First-principles data

- bond-breaking attack by aqueous H2O2, whose O–O bond stays intact, on the Ge–O bond of the Ge-silicate model cluster GeF3–OSi(OH)3, 3 further explicit waters, etchant at 1 mol/L, associative path: ωB97M-V/SMD//B3LYP-D4 (remark: this method missed its lab check) ΔE_elec of TS4 (Ge–O cleavage) vs. separated reactants -68.6 kJ/mol, electronic energy of the post-reaction complex with respect to the separated reactants -75.2 kJ/mol
- the aqueous oxidation of the Ge-Si bond of Ge(OH)F2-SiH3 (a cluster model of SiGe) by H2O2, 3 further explicit waters, etchant at 1 mol/L, multistep oxidation: ωB97M-V/SMD//B3LYP-D4 (remark: this method missed its lab check) electronic energy of transition state 4 (2 H transfers) vs. separated reactants -89.2 kJ/mol, electronic energy of the fourth intermediate relative to the separated reactants (with the bond broken and nothing in its place) -117.5 kJ/mol, electronic energy of the post-reaction complex with respect to the separated reactants -493.4 kJ/mol